At the r2SCAN+U level, Fe2MgO8P2 (space group C2/c) shows a net spin moment of 0.3 μB/atom. At the r²SCAN level, CeMnSe3 (space group P2_1/m) shows a net spin moment of 1.0 μB/atom. At the r²SCAN level, CoCu2RhSc4 (space group R-3m) shows a net spin moment of 0.1 μB/atom. According to r2SCAN+rVV10, Ba2CeS4 (space group Pbam) has a net spin moment of 0.0 μB/atom. At the r2SCAN+U level, Ca2CoFe7O24Sr6 (space group Cmm2) shows a net spin moment of 0.8 μB/atom. At the r2SCAN+U level, Cl6NaNpRb2 (space group P2_1/c) shows a net spin moment of 0.4 μB/atom. At the r²SCAN level, Cr2LiN4Na (space group I-4) shows a net spin moment of 0.2 μB/atom. According to r²SCAN, F8Li2RbSn (space group P-1) has a net spin moment of 0.1 μB/atom.